Calculated properties

r2SCAN+rVV10 gives sulvanite-type Cu3TaTe4 a binding energy of a hydrogen-like donor of 175.7 meV, an orbital radius of a hydrogen-like donor of 4.4 Å and a static permittivity that screens a point charge of 9.2.

LDA gives cubic KTaO3 a binding energy of a hydrogen-like donor of 0.3 meV, an orbital radius of a hydrogen-like donor of 120.4 Å and a static permittivity that screens a point charge of 190.9.

r2SCAN+rVV10 predicts that tetragonal Ag2BeSiTe4 (#82) has a binding energy of a hydrogen-like donor of 41.2 meV, an orbital radius of a hydrogen-like donor of 16.3 Å and a static permittivity that screens a point charge of 10.6.

r²SCAN predicts that tetragonal AgMg2AlS4 (#121) has a binding energy of a hydrogen-like donor of 85.6 meV, an orbital radius of a hydrogen-like donor of 12.3 Å and a static permittivity that screens a point charge of 6.9.

r²SCAN gives rhombohedral ZnAlAsS (#160) a binding energy of a hydrogen-like donor of 30.4 meV, an orbital radius of a hydrogen-like donor of 24.2 Å and a static permittivity that screens a point charge of 9.8.

r²SCAN gives spinel MgAl2S4 a binding energy of a hydrogen-like donor of 65.8 meV, an orbital radius of a hydrogen-like donor of 11.0 Å and a static permittivity that screens a point charge of 9.9.

r2SCAN+rVV10 predicts that trigonal LiAgI2 (#156) has a binding energy of a hydrogen-like donor of 134.5 meV, an orbital radius of a hydrogen-like donor of 10.0 Å and a static permittivity that screens a point charge of 5.5.

r²SCAN predicts that MgAl2SnN4 (I-42m) has a binding energy of a hydrogen-like donor of 50.4 meV, an orbital radius of a hydrogen-like donor of 16.2 Å and a static permittivity that screens a point charge of 8.8.

r²SCAN gives monoclinic Li5AlSi2O8 (#5) a binding energy of a hydrogen-like donor of 242.6 meV, an orbital radius of a hydrogen-like donor of 4.7 Å and a static permittivity that screens a point charge of 6.9.

r2SCAN+rVV10 gives orthorhombic ScSbS3 (#62) a binding energy of a hydrogen-like donor of 19.4 meV, an orbital radius of a hydrogen-like donor of 15.4 Å and a static permittivity that screens a point charge of 23.6.

r2SCAN+rVV10 predicts that orthorhombic Ba2BiInS5 (#36) has a binding energy of a hydrogen-like donor of 13.8 meV, an orbital radius of a hydrogen-like donor of 24.7 Å and a static permittivity that screens a point charge of 21.3.

r2SCAN+rVV10 predicts that orthorhombic Na2AgAlP2 (#64) has a binding energy of a hydrogen-like donor of 13.8 meV, an orbital radius of a hydrogen-like donor of 38.4 Å and a static permittivity that screens a point charge of 13.6.

r²SCAN gives rhombohedral RbHoO2 (#166) a binding energy of a hydrogen-like donor of 69.28 meV, an orbital radius of a hydrogen-like donor of 7.5 Å and a static permittivity that screens a point charge of 14.0.

r2SCAN+rVV10 gives monoclinic Mg2ZnTe3 (#9) a binding energy of a hydrogen-like donor of 38.5 meV, an orbital radius of a hydrogen-like donor of 22.9 Å and a static permittivity that screens a point charge of 8.2.

r²SCAN predicts that tetragonal Mg2Zn3SeS4 (#119) has a binding energy of a hydrogen-like donor of 55.5 meV, an orbital radius of a hydrogen-like donor of 16.7 Å and a static permittivity that screens a point charge of 7.8.

r2SCAN+rVV10 predicts that tetragonal Cd4Te2SeS (#121) has a binding energy of a hydrogen-like donor of 13.5 meV, an orbital radius of a hydrogen-like donor of 51.6 Å and a static permittivity that screens a point charge of 10.3.